Computed values

r2SCAN meta-GGA run on Ti3NbAl2 (space group P-3m1) finished: reflectivity (450 nm) = 51 %, reflectivity (550 nm) = 54 %, reflectivity (633 nm) = 55 %, reflectivity (650 nm) = 55 %
r2SCAN+rVV10 run on GeSe (space group I4/m, no. 87) finished: ΔE(VB1–VB2) = 0.02 eV
HSE06 hybrid DFT run on LiBiO2 (space group Ibam) finished: calculated lowest direct bandgap = 3.17 eV, calculated Eg (with SOC) = 2.98 eV, calculated direct band gap with SOC = 3.01 eV
r2SCAN meta-GGA run on Y3ScAu2 (space group Pmc21) finished: ρλ along the worst axis = 31.7 ×10⁻¹⁶ Ω m²
r2SCAN meta-GGA run on FeCo6 (space group I4/mmm, no. 139) finished: ε2^inter(3 eV) = 18, ε2^inter(5 eV) = 4.3
r2SCAN+rVV10 run on KYZnBr6 (space group P-31c, no. 163) finished: hole effective mass in the ab plane = 4.0 m₀, c-axis hole mass mh,c = 13 m₀
r2SCAN meta-GGA run on LaFe2SiN (space group Cmcm) finished: shear modulus of elasticity = 84.4 GPa, Young's modulus of elasticity = 208 GPa, Poisson's ratio = 0.23, mass per unit volume = 6.50 g cm⁻³, bulk modulus = 130 GPa, universal anisotropy factor AU = 0.23
r2SCAN+rVV10 run on La5IrSb2 (space group Pnma) finished: electron occupation of the 5s subshell per antimony atom = 1.5, EF-referenced center of mass of the occupied Sb 5s partial DOS = -9.39 eV, electron occupation of the 5p subshell per antimony atom = 3.7, EF-referenced center of mass of the occupied Sb 5p partial DOS = -2.65 eV
r2SCAN meta-GGA run on SrCu2BSe4 (space group I-42m, no. 121) finished: electron occupation of the 3d subshell per copper atom = 9.7, EF-referenced center of mass of the occupied Cu 3d partial DOS = -2.23 eV, electron occupation of the 2p subshell per boron atom = 2.3, electron occupation of the 4p subshell per selenium atom = 4.7, EF-referenced center of mass of the occupied Se 4p partial DOS = -3.18 eV
r2SCAN meta-GGA run on Ag3RuI2F6 (space group C2/m, no. 12) finished: electron DOS mass mde = 20 m₀, effective conduction band density of states (300 K) = 2.3e+21 per cm³, energy separation to the next conduction band of the same spin = 0.00 eV, effective mass of a hole (m*h) = 1.0 m₀, density-of-states mass md* for holes = 0.99 m₀, effective density of states for holes at T = 300 K = 2.5e+19 per cm³
r2SCAN meta-GGA run on CoNi5 (space group C2/m, no. 12) finished: net magnetization = 1.01 T, Fermi-level spin polarization = -72 %
r2SCAN meta-GGA run on Nb6VPd (space group I4/mmm, no. 139) finished: shortest Nb–Nb bond length = 2.78 Å, first-neighbor distance r(Nb–Pd) = 2.81 Å, first-neighbor distance r(Nb–V) = 2.81 Å
r2SCAN shifted to the HSE06 gap run on Pr3GeO5(PO4) (space group P21/c) finished: refractive index in the long-wavelength limit = 1.84, electronic contribution to the dielectric constant = 3.38, n(589 nm) = 1.86, double refraction at long wavelengths = 0.017, birefringence at 589 nm = 0.018, νd = 52
r2SCAN meta-GGA run on Ta2Mo (space group P4/mmm) finished: ρλ along the worst axis = 14.4 ×10⁻¹⁶ Ω m²
r2SCAN meta-GGA run on MgAg3Au2 (space group Cmmm, no. 65) finished: ε2^inter(0.5 eV) = 110, ε2^inter(0.75 eV) = 51, ε2^inter(1 eV) = 19, ε2^inter(1.25 eV) = 9.7, ε2^inter(1.5 eV) = 6.0, ε2^inter(2 eV) = 4.1
r2SCAN meta-GGA run on TbRuGa3 (space group Pm-3m, no. 221) (remark: metallic, and in good metals electrons carry most of the heat) finished: ratio of bulk modulus to shear modulus = 1.84, vl = 4.85 km/s, transverse wave speed cT = 2.72 km/s, average sound speed v_avg = 3.03 km/s, Debye characteristic temperature = 348 K, lower limit of lattice thermal conductivity = 0.85 W/(m·K)
r2SCAN meta-GGA run on SrYAgSeS2 (space group Cmcm, no. 63) finished: electron DOS mass mde = 0.99 m₀, effective conduction band density of states (300 K) = 2.5e+19 per cm³, gap to the next-higher conduction band = 0.19 eV, effective mass of a hole (m*h) = 1.0 m₀, density-of-states mass md* for holes = 1.7 m₀, effective density of states for holes at T = 300 K = 5.5e+19 per cm³
r2SCAN meta-GGA run on LaNiCu2Zn (space group Imm2) finished: mean La Bader volume = 21.3 Å^3, mean Ni Bader volume = 16.2 Å^3, mean Cu Bader volume = 15.9 Å^3, mean Zn Bader volume = 15.4 Å^3
r2SCAN meta-GGA run on ZrTi7Co5 (space group Imm2) finished: formation energy from the elements = -0.17 eV atom⁻¹
r2SCAN+rVV10 run on Cs2NaSbBr6 (space group Fm-3m, no. 225) finished: electron occupation of the 5p subshell per cesium atom = 6.0, normalized first moment of the occupied Cs 5p projected density of states about the VBM = -7.34 eV, electron occupation of the 5s subshell per antimony atom = 2.0, normalized first moment of the occupied Sb 5s projected density of states about the VBM = -7.38 eV, electron occupation of the 5p subshell per antimony atom = 2.1, electron occupation of the 4p subshell per bromine atom = 5.6
r2SCAN+rVV10 run on La4BiSb2 (space group I-42d, no. 122) finished: first-neighbor distance r(La–Sb) = 3.21 Å, first-neighbor distance r(La–Bi) = 3.28 Å
r2SCAN+rVV10 run on KTeI3 (space group P1, no. 1) finished: formation energy from the elements = -0.70 eV atom⁻¹
r2SCAN+U run on ordered Cd0.5Zn0.5CoF4 (space group Cmmm, no. 65) finished: conduction-band effective mass = 0.50 m₀
r2SCAN meta-GGA run on LaPt2In (space group P63/mmc, no. 194) finished: shear modulus of elasticity = 35.9 GPa, Young's modulus of elasticity = 96.7 GPa, Poisson's ratio = 0.35, mass per unit volume = 12.1 g cm⁻³, bulk modulus = 103 GPa, universal anisotropy factor AU = 0.14